Formula	Symmetry	Case	Theory	Result
Fe5Ni6Ir	Immm	193Ir Mössbauer spectrum	r²SCAN	quadrupole splitting ΔE_Q of Ir 0.48 mm/s; main component V_zz of the EFG tensor at Ir 3.13 ×10²¹ V/m²; asymmetry parameter η of the Ir EFG tensor 0.06
Au4 Sn4 Ti3	I4̄2m	197Au Mössbauer spectrum	r²SCAN	quadrupole splitting ΔE_Q of Au 0.50 mm/s; main component V_zz of the EFG tensor at Au 4.71 ×10²¹ V/m²; asymmetry parameter η of the Au EFG tensor 0.12
Au1 Ca1 Sr1 Zn1	Amm2	197Au Mössbauer spectrum	r²SCAN	quadrupole splitting ΔE_Q of Au 2.40 mm/s; main component V_zz of the EFG tensor at Au 22.6 ×10²¹ V/m²; asymmetry parameter η of the Au EFG tensor 0.05
Ir1 Ni2 Sb6	P3̄1m	193Ir Mössbauer spectrum	r²SCAN	quadrupole splitting ΔE_Q of Ir -0.62 mm/s; main component V_zz of the EFG tensor at Ir -4.00 ×10²¹ V/m²; asymmetry parameter η of the Ir EFG tensor 0.00
Al1 Au1 Y4 Zn2	R3̄m	197Au Mössbauer spectrum	r²SCAN	quadrupole splitting ΔE_Q of Au 0.84 mm/s; main component V_zz of the EFG tensor at Au 7.96 ×10²¹ V/m²; asymmetry parameter η of the Au EFG tensor 0.00
B1 Ba1 Ga1 Ir2	I4mm	193Ir Mössbauer spectrum	r²SCAN	quadrupole splitting ΔE_Q of Ir 6.33 mm/s; main component V_zz of the EFG tensor at Ir 40.4 ×10²¹ V/m²; asymmetry parameter η of the Ir EFG tensor 0.31
Au2 La3 Zn1	Cmmm	197Au Mössbauer spectrum	r²SCAN	quadrupole splitting ΔE_Q of Au -0.65 mm/s; main component V_zz of the EFG tensor at Au -5.83 ×10²¹ V/m²; asymmetry parameter η of the Au EFG tensor 0.57
CuAu6Zn8	R-3	197Au Mössbauer spectrum	r²SCAN	quadrupole splitting ΔE_Q of Au -0.61 mm/s; main component V_zz of the EFG tensor at Au -5.59 ×10²¹ V/m²; asymmetry parameter η of the Au EFG tensor 0.46
Ba8IrAu3	C222	193Ir Mössbauer spectrum	r²SCAN	quadrupole splitting ΔE_Q of Ir -0.33 mm/s; main component V_zz of the EFG tensor at Ir -2.12 ×10²¹ V/m²; asymmetry parameter η of the Ir EFG tensor 0.31
Au1 Ca3 Ge2 Sn3	P6̄2m	197Au Mössbauer spectrum	r²SCAN	quadrupole splitting ΔE_Q of Au -0.64 mm/s; main component V_zz of the EFG tensor at Au -6.02 ×10²¹ V/m²; asymmetry parameter η of the Au EFG tensor 0.00
Pd2AuGa4	C2/m	197Au Mössbauer spectrum	r²SCAN	quadrupole splitting ΔE_Q of Au -3.49 mm/s; main component V_zz of the EFG tensor at Au -31.4 ×10²¹ V/m²; asymmetry parameter η of the Au EFG tensor 0.54
Ge2 Ho1 Ir1	Immm	193Ir Mössbauer spectrum	r²SCAN	quadrupole splitting ΔE_Q of Ir -2.52 mm/s; main component V_zz of the EFG tensor at Ir -15.1 ×10²¹ V/m²; asymmetry parameter η of the Ir EFG tensor 0.72
Y3RhAu	P21/c	197Au Mössbauer spectrum	r²SCAN	quadrupole splitting ΔE_Q of Au 2.28 mm/s; main component V_zz of the EFG tensor at Au 20.4 ×10²¹ V/m²; asymmetry parameter η of the Au EFG tensor 0.56
Au1 Eu2 In4 Pd1	Amm2	197Au Mössbauer spectrum	r²SCAN	quadrupole splitting ΔE_Q of Au -0.90 mm/s; main component V_zz of the EFG tensor at Au -8.39 ×10²¹ V/m²; asymmetry parameter η of the Au EFG tensor 0.27
RbAuPuS3	Cmcm	197Au Mössbauer spectrum	r2SCAN+rVV10	quadrupole splitting ΔE_Q of Au -2.39 mm/s; main component V_zz of the EFG tensor at Au -22.3 ×10²¹ V/m²; asymmetry parameter η of the Au EFG tensor 0.27
Au2 Ba1 Zn1	R3̄m	197Au Mössbauer spectrum	r²SCAN	quadrupole splitting ΔE_Q of Au 2.45 mm/s; main component V_zz of the EFG tensor at Au 23.1 ×10²¹ V/m²; asymmetry parameter η of the Au EFG tensor 0.00
Ca3 Ir2 Si4	C2/m	193Ir Mössbauer spectrum	r²SCAN	quadrupole splitting ΔE_Q of Ir -2.13 mm/s; main component V_zz of the EFG tensor at Ir -12.9 ×10²¹ V/m²; asymmetry parameter η of the Ir EFG tensor 0.67
Au1 Cu2 Zr2	P4/mbm	197Au Mössbauer spectrum	r²SCAN	quadrupole splitting ΔE_Q of Au 3.20 mm/s; main component V_zz of the EFG tensor at Au 30.1 ×10²¹ V/m²; asymmetry parameter η of the Au EFG tensor 0.00
Au1 Ga2 Rh2	P4/mbm	197Au Mössbauer spectrum	r²SCAN	quadrupole splitting ΔE_Q of Au 0.06 mm/s; main component V_zz of the EFG tensor at Au 0.61 ×10²¹ V/m²; asymmetry parameter η of the Au EFG tensor 0.00
Hf3 Ir2 Sn3	P6̄2m	193Ir Mössbauer spectrum	r²SCAN	quadrupole splitting ΔE_Q of Ir 1.90 mm/s; main component V_zz of the EFG tensor at Ir 12.3 ×10²¹ V/m²; asymmetry parameter η of the Ir EFG tensor 0.00
Au1 F4 Pb1	P1̄	197Au Mössbauer spectrum	r2SCAN+rVV10	quadrupole splitting ΔE_Q of Au -0.70 mm/s; main component V_zz of the EFG tensor at Au -6.22 ×10²¹ V/m²; asymmetry parameter η of the Au EFG tensor 0.60
Ge2 Ir1 Ru1 Yb1	I4̄m2	193Ir Mössbauer spectrum	r²SCAN	quadrupole splitting ΔE_Q of Ir 1.85 mm/s; main component V_zz of the EFG tensor at Ir 12.0 ×10²¹ V/m²; asymmetry parameter η of the Ir EFG tensor 0.00
Au1 Ba2 Te3	Cmcm	197Au Mössbauer spectrum	r2SCAN+rVV10	quadrupole splitting ΔE_Q of Au -0.44 mm/s; main component V_zz of the EFG tensor at Au -3.87 ×10²¹ V/m²; asymmetry parameter η of the Au EFG tensor 0.72
Au1 Rb1 S1	Cmcm	197Au Mössbauer spectrum	r2SCAN+rVV10	quadrupole splitting ΔE_Q of Au -5.83 mm/s; main component V_zz of the EFG tensor at Au -55.0 ×10²¹ V/m²; asymmetry parameter η of the Au EFG tensor 0.07
Ca1 Ir1 O6 Sc1	P3̄1c	193Ir Mössbauer spectrum	r²SCAN	quadrupole splitting ΔE_Q of Ir 1.36 mm/s; main component V_zz of the EFG tensor at Ir 8.83 ×10²¹ V/m²; asymmetry parameter η of the Ir EFG tensor 0.00
Ba2Sr2PdAu2	C2/m	197Au Mössbauer spectrum	r²SCAN	quadrupole splitting ΔE_Q of Au -0.92 mm/s; main component V_zz of the EFG tensor at Au -8.66 ×10²¹ V/m²; asymmetry parameter η of the Au EFG tensor 0.05
Cu4Au2Al	I4/mmm	197Au Mössbauer spectrum	r²SCAN	quadrupole splitting ΔE_Q of Au 1.92 mm/s; main component V_zz of the EFG tensor at Au 17.7 ×10²¹ V/m²; asymmetry parameter η of the Au EFG tensor 0.34
As8 Au1 Pd3	R3̄	197Au Mössbauer spectrum	r²SCAN	quadrupole splitting ΔE_Q of Au -0.14 mm/s; main component V_zz of the EFG tensor at Au -1.29 ×10²¹ V/m²; asymmetry parameter η of the Au EFG tensor 0.00
Cu2 Ir3 Y1	P6/mmm	193Ir Mössbauer spectrum	r²SCAN	quadrupole splitting ΔE_Q of Ir -3.69 mm/s; main component V_zz of the EFG tensor at Ir -23.9 ×10²¹ V/m²; asymmetry parameter η of the Ir EFG tensor 0.11
Ir1 Ni1 Pd1 Rh1	P4mm	193Ir Mössbauer spectrum	r²SCAN	quadrupole splitting ΔE_Q of Ir 0.31 mm/s; main component V_zz of the EFG tensor at Ir 2.02 ×10²¹ V/m²; asymmetry parameter η of the Ir EFG tensor 0.00
Ca2 Ir1 Rh1 Sb2	Ibam	193Ir Mössbauer spectrum	r²SCAN	quadrupole splitting ΔE_Q of Ir -1.69 mm/s; main component V_zz of the EFG tensor at Ir -10.7 ×10²¹ V/m²; asymmetry parameter η of the Ir EFG tensor 0.36
Cl2 Cs2 F4 Ir1	I4/mmm	193Ir Mössbauer spectrum	r2SCAN+rVV10	quadrupole splitting ΔE_Q of Ir -7.22 mm/s; main component V_zz of the EFG tensor at Ir -46.8 ×10²¹ V/m²; asymmetry parameter η of the Ir EFG tensor 0.00